Simulation summary

When a surface Mo atom (bonded to 10 Mo, and to Cl and Si of the adsorbate; 0.1 Å above the adsorbate-free surface's top heavy atom; one of 2 alike) beside intact adsorbed SiCl2 on adsorbate-free Mo(110) (surface coverage 0.89 nm⁻²) is calculated with RPBE ΔSCF on r2SCAN+rVV10 geometries (remark: its lab check passed, but had no case like this; at best metastable, as a reacted form is lower), the core-level Mo 3d5/2 binding energy (from the Fermi level, calibrated to one measured line) is 227.73 eV and the core-level Mo 3d5/2 binding-energy shift (relative to the substrate's own line) is -0.17 eV.